Computed values

trigonal GaAl<sub>3</sub>B<sub>2</sub>N<sub>6</sub> (P3m1, No. 156) / PET-MAD-S 1.6 (machine-learned potential) (remark: without LO-TO splitting) / top zone-centre optical mode: 1190 1/cm